First-principles data

r²SCAN run on ZrO2:Sc (Pca2₁, 12.5% cation-site substitution, 3.12% of O sites vacant for charge balance), (111) film, in-plane biaxial strain 0%, a single quasi-random Zr28Sc4O62 configuration, best (lowest) unconstrained path found for reversing P in 32 f.u. (remark: not checked against measurements; the polar phase is strongly distorted) finished: activation barrier for ferroelectric switching = 10.7 meV per formula unit
DD-PBE0 on HSE06 geometries run on diamond cubic silicon (Fd-3m), complex formed by an Au substitutional and vanadium at an interstitial site, charge +2, spin 1, about C2v symmetry, nucleus: Si with 4 Si at 2.34 to 2.42 Å and 1 V at 2.47 Å, 2.47 Å from the atom with the most spin, mean of 2 alike (remark: rough, as it's sensitive to the k-mesh; the isotropic part lacks core polarization) finished: isotropic HFCC of ²⁹Si = 16.6 MHz, anisotropic ²⁹Si hyperfine constant b (A∥ = a + 2b) = 0.97 MHz
r2SCAN+rVV10 run on Si(001)-(2×1) reconstructed surface with no other adsorbates, reaction Br* + H* → HBr(g) (recombinative desorption) at facing atoms of two dimer rows (Si-Br and Ge-H), in-plane supercell area of 2.36 nm² (remark: its k-points omit Γ, so the gap may be too wide) finished: energy of the slab's highest occupied state with respect to vacuum prior to reaction = -5.26 eV, slab LUMO energy relative to vacuum before the reaction step = -4.67 eV
transition-state theory on r2SCAN+rVV10 with PBEsol's prefactor run on a single Co adatom on Ru(0001) with Ge in a quarter of its top layer (remark: not checked against measurements; the slab's magnetism may be an artefact; the added element's arrangement is assumed) finished: hopping rate per path in the easiest direction at 25 °C = 2.2e+07 s⁻¹, hopping rate per path in the easiest direction at 100 °C = 2.4e+08 s⁻¹, hopping rate per path in the easiest direction at 250 °C = 3.7e+09 s⁻¹, hopping rate per path in the easiest direction at 400 °C = 1.7e+10 s⁻¹
harmonic transition-state theory on RPBE//rev-vdW-DF2 run on decomposition CHNH* → CH* + NH* on θ-CuAl2(101) with Al/Cu termination finished: log10 of the forward rate coefficient in s⁻¹ at 200 °C = -3.1, log10 of the forward rate coefficient in s⁻¹ at 300 °C = -0.3, log10 of the forward rate coefficient in s⁻¹ at 400 °C = 1.7, log10 of the reverse rate constant in s⁻¹ at 300 °C, per site at unit coverages = -3.3
rev-vdW-DF2 run on CH2CH2I on Mo(110) with 2.9 preadsorbed (CH3)3CN per nm², in-plane cell area 1.75 nm² (remark: an adsorbed state may be short-lived) finished: nearest-neighbour C_ads–Mo_surf distance = 2.29 Å, nearest-neighbour H_ads–Mo_surf distance = 2.13 Å, max. C-H bond length (adsorbate) = 1.14 Å, d_C–C of the adsorbed species = 1.48 Å, d(C–I) in the adsorbate = 2.36 Å
r²SCAN run on interstitial Zn near the a-SiO2/a-InGaZnO4 interface (model 2), 0.7 Å from interface 1 in a-SiO2, bonded to 4 O for q = +2 and to 4 O for q = 0 (remark: one site in one model; includes a wider rearrangement of the stack; the same calculation in HSE06 missed its lab check) finished: effective Hubbard correlation energy U of the defect at charge +1 = -1.37 eV
LAK on r2SCAN geometries run on a-InZnO (In:Zn = 1:5), Zn atom (bonded to 4 O; 2.41 Å from the defect) at interstitial H (charge +1; as a hydroxyl; nearest metals Zn at 2.4 Å, Zn at 2.4 Å, Zn at 2.5 Å, Zn at 2.6 Å and Zn at 2.7 Å) (remark: such values missed their lab check; a learned potential made the glass; includes a lasting rearrangement of the glass; the sign means little, as η is near 1) finished: electric quadrupole interaction constant C_Q(⁶⁷Zn) = -25.6 MHz